Computed values

| compound | system | theory | remark | result |
|---|---|---|---|---|
| low quartz (SiO2) | Sb(Si), ground-state configuration in each charge state | HSE | not checked against measurements | lowest principal value of the force dipole tensor at defect charge q = -1, Fermi level at the top of the valence band (positive when it dilates the crystal) 0.0 eV; second-largest principal value of the elastic dipole tensor P_ij at q = -1 with the Fermi level at the valence band edge (positive sign for expansion) 0.0 eV; largest eigenvalue of the defect force-dipole tensor at charge -1, with the Fermi level at the valence band edge (positive when the defect expands the lattice) 18.2 eV |
| flake-C10 adsorbed on Rh(111) | flake-C10: two fused rings of six bare carbon atoms | optB88-vdW//rev-vdW-DF2 | the same calculation in rev-vdW-DF2 missed its lab check | formation energy ΔE_f with respect to gaseous CH4 and H2 17.56 eV |
| solid Re(CO)5Br | molecular crystal, space group Pnma, 4 formula units per primitive cell | rev-vdW-DF2 | this method missed its lab check on differences between like compounds | zero-point energy change on sublimation -2.9 kJ/mol |
| SiH2F adsorbed on Co/Si-terminated CoSi(100) | - | r²SCAN+rVV10//rev-vdW-DF2 | the same calculation in rev-vdW-DF2 missed its lab check; the slab's lower magnetic state isn't used | E_f [HF(g)/SiH4(g)/H2(g) reference] -2.75 eV |